Computed values

Within DFT-LDA, the (0001) surface of Li2ZnSi (P63/mmc) (4.1 Å film) (remark: doubtful: the gap is so narrow that the bands may be crossed or inverted) is found to have a calculated lowest direct bandgap of 0.083 eV.